Calculations on Sc4AsPSe2 (space group P2/m) with DFT-r2SCAN yield an electronic DOS at the Fermi energy of 0.42 per eV per atom.
Calculations on PtAuSe4 (space group C2/m) with r2SCAN+rVV10 yield an electronic DOS at the Fermi energy of 0.32 per eV per atom.